Calculated properties

When the yttrium manganese ruthenium silicide YMn₂Ru₄Si₂ (space group I4/mmm) is calculated with r2SCAN, the volumetric mass density is 8.13 g/cc, the crystal binding energy relative to isolated atoms is 5.53 eV/atom and the D(E_F) is 0.543 per eV per atom.
We ran PBE on the cesium yttrium selenide CsYSe₂ (space group P6₃/mmc) and found that its volumetric mass density is 4.79 g/cc, its decomposition energy ΔE_d (compound minus competing phases) is -62 meV per atom and its crystal binding energy relative to isolated atoms is 4.28 eV/atom.